DFT results

We ran PET-OMat-S (machine-learned potential) on NiPd5Ag2 in P2/m (on the lattice of Pd5PtAg2) (remark: without LO-TO splitting) and found that its top zone-centre optical mode is 204 cm^-1. When tetragonal LuMg2Sr in P4/mmm is calculated with DFT (PBEsol) (remark: without LO-TO splitting), the top zone-centre optical mode is 198 cm^-1. When AlB2P3 in P3m1 (on the lattice of AlB2As3) is calculated with PET-MAD-S 1.6 (machine-learned potential) (remark: without LO-TO splitting), the top zone-centre optical mode is 678 cm^-1. We ran DFT (PBEsol) on CaO2 in C2/c (-1.5% biaxial strain in the (001) plane) (remark: without LO-TO splitting) and found that its top zone-centre optical mode is 895 cm^-1. When hexagonal C3MoTiW in P-6 is calculated with HISS (remark: without LO-TO splitting), the top zone-centre optical mode is 697 cm^-1. When rhombohedral In2MgO6Zn2 in R3m (+2% (11-20) biaxial strain, out-of-plane dimension fixed) is calculated with DFT (r2SCAN) (remark: without LO-TO splitting), the top zone-centre optical mode is 681 cm^-1. We ran DFT (r2SCAN) on monoclinic Br2Ca2O2Zn in C2/m (remark: without LO-TO splitting) and found that its top zone-centre optical mode is 676 cm^-1. When tetragonal AgLu2Pd in P4/mmm (+1.5% axial strain along [110] at fixed cross-section) is calculated with DFT (PBEsol) (remark: without LO-TO splitting), the top zone-centre optical mode is 126 cm^-1. We ran DFT (r2SCAN) on MgGe2 in R-3m (remark: without LO-TO splitting) and found that its top zone-centre optical mode is 252 cm^-1. When tetragonal Fe2LaSi2 in I4/mmm is calculated with HISS (remark: without LO-TO splitting), the top zone-centre optical mode is 456 cm^-1. We ran DFT (PBEsol) on trigonal Al5As6Ga in P3m1 (remark: without LO-TO splitting) and found that its top zone-centre optical mode is 383 cm^-1. When α-CW (+0.8% uniaxial strain parallel to [0001]) is calculated with SevenNet-0 (machine-learned potential) (remark: without LO-TO splitting), the top zone-centre optical mode is 457 cm^-1. We ran DFT (r2SCAN) on TiAl3-type Ni3Ta (remark: without LO-TO splitting) and found that its top zone-centre optical mode is 254 cm^-1. When Nb7Mo in P4/mmm is calculated with PET-OMat-S (machine-learned potential) (remark: without LO-TO splitting), the top zone-centre optical mode is 229 cm^-1. We ran DFT (PBEsol) on cubic Br2Pb in Fm-3m (remark: without LO-TO splitting) and found that its top zone-centre optical mode is 115 cm^-1. We ran DFT (PBEsol) on hexagonal AsBaCu in P-6m2 (fixed BaCuP cell) (remark: without LO-TO splitting) and found that its top zone-centre optical mode is 235 cm^-1.